Simulation summary

crystal & case & theory & remark & oxygen partial atomic charge (IAO scheme, ground state) [e] \\
\hline
amorphous HfO2 on amorphous SiO2 & O atom (bonded to 3 Hf at 2.06 to 2.12 Å; 3.6 Å from the defect's centre; 2.0 Å into the amorphous HfO2 from the interface) at an O vacancy with added H (charge +1; at the interface) in a stack & HSE & one small model of the interface & -0.78 \\
amorphous Al2O3 on an amorphous In3GaZn2O8 substrate & O atom (bonded to 2 Ga at 1.81 to 1.86 Å and 1 Zn at 1.96 Å; 4.5 Å from the defect's centre; 2.3 Å into the amorphous In3GaZn2O8 from the interface) at an O vacancy with added NH (charge 0; 1.1 Å into the amorphous In3GaZn2O8 from the interface) in a stack & HSE & one small model of the interface & -0.90 \\